DFT results

Within HSE06, the In_Ga-Mn_Ga complex in GaN (charge -1, spin 5/2, about Cs symmetry, nucleus: Ga with 4 N at 1.91 to 1.96 Å, 3.23 Å from the atom with the most spin, mean of 2 alike) (remark: the isotropic part lacks core polarization) is found to have a gallium-69 hyperfine parameter along the principal axis of weakest coupling of 7.91 MHz, a gallium-69 hyperfine parameter along the principal axis of second-strongest coupling of 8.62 MHz and a largest-magnitude principal value of the ⁶⁹Ga hyperfine tensor of 10.1 MHz.